Computed values

hydroxylated (101) surface of α-cristobalite SiO₂, 4.9 OH nm⁻², all single silanols, reaction O-GaEt2* + O3 → O-GaEt(CH2CH2-OOOH)* (oxidant's insertion; following O-H* + GaEt3 → O-GaEt2* + C2H6; the grafted Ga is bonded to one O and one OH of the surface), lateral cell area of 1.63 nm²
functional: transition-state theory on ωB97M-V//r²SCAN+rVV10
remark: not checked against measurements; a higher saddle may lie on the way; a lower path may exist; one determinant describes ozone poorly
log10(rate/s⁻¹) per free site from the gas at 1 Torr, 100 °C: -2.7
log10(rate/s⁻¹) per free site from the gas at 1 Torr, 200 °C: -1.8
log10(rate/s⁻¹) per free site from the gas at 1 Torr, 300 °C: -1.1
log10(rate/s⁻¹) per free site from the gas at 1 Torr, 400 °C: -0.6

Ge(100)-(2×1), with one H on each dimer atom, etch step (*Ge)2(*GeH)Ge• + CH3F(g) → (*Ge)2(*GeH)GeF + CH3(g) (the dangling bond taking F from CH3F), 1.28 nm² cell
functional: transition-state theory on RPBE//r²SCAN+rVV10
remark: r2SCAN+rVV10 missed its lab check on barriers; semilocal DFT tends to lower or remove radicals' barriers
log10(r/s⁻¹) for barrier crossing per vacant site from the gas at 1 Torr and 25 °C: -11.8
log10(r/s⁻¹) for barrier crossing per vacant site from the gas at 1 Torr and 250 °C: -4.9
log10(r/s⁻¹) for barrier crossing per vacant site from the gas at 1 Torr and 600 °C: -0.9